| Compound | Symmetry | System | Theory | Remark | Result |
|---|---|---|---|---|---|
| NaRuBi2O6 | P21/c | (001) surface, 16.0 Å film | r2SCAN | not the ground state | E_surf 0.77 J/m^2 |
| CsI2Br (cesium bromodiiodide) | Pnma | (010) facet, 13.1 Å thick | HSE06 | - | average nearest-neighbor distance 3.039 angstrom; distance between the top and bottom atomic planes of the slab 10.97 angstrom; shortest interatomic distance 2.801 angstrom |